Computed values

Q: What does GGA-PBEsol give for CuSrGe (space group P2_13, no. 198) (remark: doubtful: the average over energy may be far from the value at the Fermi level itself, and can even change the other way)?
A: The N(E) within ~0.4 eV of EF is 0.477 states/eV per atom.

Task: estimate the GGA-PBEsol result for a lead dopant on a titanium site (PbTi) in ZnTi2N MAX phase (1 in every 16 substituted).
Answer: N(E) within ~0.4 eV of EF 0.503 states/eV per atom

Q: What does BEEF-vdW give for an iridium dopant on a platinum site (IrPt) in PtCa2Si (space group R3m, no. 160) (1 in every 7 substituted)?
A: The N(E) within ~0.4 eV of EF is 0.700 states/eV per atom.

Task: estimate the GGA-PBEsol result for CrPd6Zn (space group Pmmm).
Answer: N(E) within ~0.4 eV of EF 0.990 states/eV per atom and largest local magnetic moment (spin contribution) 2.740 μB

Task: estimate the GAM result for AlPt3 (space group I4/mcm, no. 140).
Answer: N(E) within ~0.4 eV of EF 0.613 states/eV per atom

Task: estimate the HISS result for Sn2Pd6P (space group P31m, no. 157).
Answer: N(E) within ~0.4 eV of EF 0.208 states/eV per atom

Q: What does r²SCAN give for a neutral antimony-on-selenium antisite defect (SbSe) in Sc6Sb3AsSe2 (space group C2/m, no. 12) (supercell size: 36 atoms)?
A: The N(E) within ~0.4 eV of EF is 0.339 states/eV per atom.

Q: What does GGA-PBEsol give for a neutral antimony vacancy (VSb) in Pd5Mn2Sb (space group Pbam, no. 55) (supercell size: 32 atoms)?
A: The N(E) within ~0.4 eV of EF is 0.357 states/eV per atom, the total magnetic moment per cell is 0.000 μB and the largest local magnetic moment (spin contribution) is 4.087 μB.

Task: estimate the HSE result for Hf2CoNiSi2 (space group R3m) (remark: doubtful: the run may have ended in a false, metastable or unconverged electronic or spin state).
Answer: N(E) within ~0.4 eV of EF 0.272 states/eV per atom, spin polarization near the Fermi level -85.85 % and largest local magnetic moment (spin contribution) 1.358 μB

Task: estimate the r²SCAN result for a neutral In-on-As antisite (site 2 of 3) in In6As5Sb (space group P-1) (24-atom cell).
Answer: N(E) within ~0.4 eV of EF 0.388 states/eV per atom

Q: What does r²SCAN give for N substituting for O (site 1 of 2) in 6H-BaRuO3 (space group P63/mmc) (1 in 18)?
A: The N(E) within ~0.4 eV of EF is 0.610 states/eV per atom.

Task: estimate the r2SCAN+rVV10 result for a neutral antimony vacancy (VSb) (5-fold site) in Ni4PdLa2Sb3 (space group P-4m2, no. 115) (supercell size: 30 atoms).
Answer: N(E) within ~0.4 eV of EF 0.689 states/eV per atom

Q: What does HSE give for a neutral Rh interstitial in LaRh2CoGa4 (space group R-3m) (32-atom cell)?
A: The N(E) within ~0.4 eV of EF is 0.346 states/eV per atom.

Task: estimate the GGA-PBEsol result for Pd3Pt3Ti2 (space group P6_3/mmc, no. 194).
Answer: N(E) within ~0.4 eV of EF 0.400 states/eV per atom

Task: estimate the HISS result for Ni2MgP2 (space group I4/mmm, no. 139).
Answer: N(E) within ~0.4 eV of EF 0.279 states/eV per atom

Task: estimate the AM05 result for a neutral lanthanum vacancy (VLa) in In9La2Ca (space group P4/mmm, no. 123) (supercell size: 24 atoms).
Answer: N(E) within ~0.4 eV of EF 0.560 states/eV per atom

Task: estimate the rVV10 result for a neutral titanium-on-platinum antisite defect (TiPt) (site 2 of 2) in Pt3TiSe8 (space group P-3m1, no. 164) (supercell size: 36 atoms).
Answer: N(E) within ~0.4 eV of EF 0.432 states/eV per atom

Q: What does optB88-vdW give for Ag3Au7 (space group P-1, no. 2)?
A: The N(E) within ~0.4 eV of EF is 0.254 states/eV per atom.

Q: What does GGA-PBEsol give for a neutral silver vacancy (VAg) in Ag4Pd2Ca (space group I4/mmm, no. 139) (supercell size: 28 atoms)?
A: The N(E) within ~0.4 eV of EF is 0.354 states/eV per atom.

Q: What does LDA give for Sn substituting for Si in B20 NiSi (space group P213) (1 in 16)?
A: The N(E) within ~0.4 eV of EF is 0.370 states/eV per atom.

Q: What does r²SCAN give for VNbP8 (space group C2, no. 5)?
A: The N(E) within ~0.4 eV of EF is 0.425 states/eV per atom and the mixing energy relative to VP4 and NbP4 in the C2/c structure is 15.87 meV atom⁻¹.

Task: estimate the HSE12s result for an antimony dopant on a germanium site (SbGe) in Hf5Ge3 (space group P6_3/mcm, no. 193) (1 in every 12 substituted).
Answer: N(E) within ~0.4 eV of EF 0.413 states/eV per atom

Q: What does HISS give for a tin dopant on a gold site (SnAu) in Au2Nb (space group P6/mmm, no. 191) (1 in every 18 substituted)?
A: The N(E) within ~0.4 eV of EF is 0.356 states/eV per atom.

Task: estimate the r2SCAN+SOC result for a cadmium dopant on a zinc site (CdZn) in Zn4PdPt2 (space group I4/mmm, no. 139) (1 in every 16 substituted).
Answer: N(E) within ~0.4 eV of EF 0.272 states/eV per atom